r2SCAN meta-GGA gives TaV₃O₈ [Amm2] (ε_[010] = +1%, uniaxial) a net magnetic moment of 0.33 μB per atom. PBE+U gives Na₃V₆O₁₃ [C2/m] a net magnetic moment of 0.32 μB per atom. r2SCAN meta-GGA gives Mn2GaAl [Pmmm] (spins alternating (010) planes) a net magnetic moment of 0.00 μB per atom. GGA-PBEsol gives FeCrSi₂ [P2₁] (ε_[100] = -1.5%, uniaxial) a net magnetic moment of 0.14 μB per atom. revPBE predicts that FeCo₆Pt [P4/mmm] ((110) biaxial strain, ε = +0.75%) has a net magnetic moment of 1.60 μB per atom. PBE+U gives FeV₂P₂O₁₀ [P2₁/c] a net magnetic moment of 0.40 μB per atom. rev-vdW-DF2 gives BiCrS₂Br₂ [Pmm2] (ε_[010] = +3.6%, uniaxial) a net magnetic moment of 0.50 μB per atom. GGA-PBE gives RhCo₃ [P-6m2] (P = 20 GPa) a net magnetic moment of 0.00 μB per atom. GGA-PBE gives a free-standing 2D crystal of ScVTe₁₀ (isotropic in-plane strain of -0.8%) a net magnetic moment of 0.06 μB per atom. GGA-PBE predicts that Gd₂EuO₃ [Imm2] has a net magnetic moment of 0.00 μB per atom. PBE+U gives SrFeGaO4 [Pnma] a net magnetic moment of 0.00 μB per atom. GGA-PBEsol gives a free-standing 2D crystal of MnTiCl₆ (isotropic in-plane strain of +2.4%) a net magnetic moment of 0.62 μB per atom. GGA-PBE predicts that a free-standing 2D crystal of CuCl₂ (isotropic in-plane strain of +0.5%) (remark: doubtful) has a net magnetic moment of 0.33 μB per atom. BLYP predicts that Hf4Zr3Mn [Pmm2] has a net magnetic moment of 0.42 μB per atom. GGA-PBE predicts that LiMn₂Te₄ [Fd-3m] ((001)-layered antiferromagnetic order) has a net magnetic moment of 0.00 μB per atom. GGA-PBE predicts that bcc Ni has a net magnetic moment of 0.57 μB per atom. When Ni (bcc, Im-3m) is measured, the saturation moment per atom is 0.52 μB (film under 3.5 nm thick on GaAs(001)). r2SCAN meta-GGA predicts that Ir₂RhCoAl₄ [P4/mmm] has a net magnetic moment of 0.07 μB per atom. r2SCAN meta-GGA gives NiAs-type MnSe [P6₃/mmc] ((0001) biaxial strain, ε = +1%) a net magnetic moment of 0.00 μB per atom. r2SCAN+rVV10 predicts that Mn₃Ru₃Ge₂ [Amm2] has a net magnetic moment of 1.45 μB per atom. PW91 gives HoRu₂Ge₂ [I4/mmm] a net magnetic moment of 0.73 μB per atom. DFT-LDA gives Nb₃CrO₈ [Immm] a net magnetic moment of 0.22 μB per atom. HSE03 gives Ba₂MnHgS₄ [P4/mmm] ((001)-layered antiferromagnetic order) a net magnetic moment of 0.00 μB per atom. PBE0 predicts that NiCrO₄ [Cmcm] ((001) biaxial strain, ε = +1.6%) has a net magnetic moment of 0.33 μB per atom. GGA-PBEsol gives FeCoPt [C2/m] a net magnetic moment of 1.58 μB per atom. GGA-PBE gives BaPbRu₂O₆ [P4/mmm] a net magnetic moment of 0.31 μB per atom. DFT-LDA gives Cu₂SiO₄ [I4₁/amd] ((001) biaxial strain, ε = +2.4%) a net magnetic moment of 0.00 μB per atom. DFT-LDA gives ErV₂CoH₆ [Amm2] (remark: not the ground state) a net magnetic moment of 0.24 μB per atom. DFT-LDA gives HFeO₂ [P-1] a net magnetic moment of 0.00 μB per atom. PBE+U gives CdMnTi₂O₆ [R3] (+3.6% [11-20]/[0001] shear strain) a net magnetic moment of 0.50 μB per atom. r2SCAN meta-GGA predicts that Cu2Mn2AsSb [P4mm] (remark: not the ground state) has a net magnetic moment of 1.35 μB per atom. GGA-PBEsol predicts that Ni₄TiGeO₈ [F-43m] ((111) biaxial strain, ε = +2.25%) has a net magnetic moment of 0.57 μB per atom. DFT-LDA gives Fe₃CoMnNi [P4mm] (+2.4% [001]/[110] shear strain) (remark: doubtful) a net magnetic moment of 0.54 μB per atom.